Simulation summary

* Mg2SSe (space group P4/mmm): rSCAN enthalpy of mixing ΔH_mix from the Fm-3m end members MgS and MgSe 22.18 meV atom⁻¹